When the (100) face of As1 Nb1 O5 (P4/n, tetragonal) (6.6 Å thick film) is calculated with optB86b-vdW, the ionization energy is 8.2 eV. When a 2D sheet of S3 Se1 Sn1 Ti1 is calculated with HSE12s (remark: doubtful), the ionization energy is 6.6 eV. When the (110) face of Au1 C2 K1 (P4/mmm, tetragonal) (9.0 Å thick film) is calculated with optB88-vdW, the ionization energy is 5.1 eV. We ran GGA-PBEsol on the (100) surface of HfGeO4 (P-421m) (6.9 Å film) and found that its ionization energy is 7.6 eV. We ran r²SCAN on the (112̄0) face of Al2 Ga3 P2 Sb3 (R3m, rhombohedral) (4.1 Å thick film) and found that its ionization energy is 5.5 eV. We ran HSE on a (100) slab of I5 In4 Rb1 (approximately 11 Å thick, {310} in cubic notation, with thallium replacing the outermost indium) and found that its ionization energy is 4.8 eV. We ran HSE on a Fe-for-Pd substitution in a sheet of Ge1 Pd1 S3 (1 in every 4 substituted) (remark: doubtful) and found that its ionization energy is 5.8 eV. When the (110) face of Mo1 O4 Zr1 (I4₁/amd, tetragonal) (8.8 Å thick film) is calculated with HSE, the ionization energy is 4.9 eV. When the (001) face of aragonite CaCO₃ (4.0 Å thick film) is calculated with HISS, the ionization energy is 7.3 eV. We ran HSE06+D3 on a 2D sheet of Se10 Sn4 Ti1 (C2/m, monoclinic) (2-layer) and found that its ionization energy is 6.3 eV. When the (010) surface of BeZnTe2 (Cm) (10.3 Å film) is calculated with WC, the ionization energy is 5.3 eV. We ran GGA-PBEsol on the (100) surface of CdHg4S2Se3 (Imm2) (4.3 Å film) and found that its ionization energy is 5.4 eV.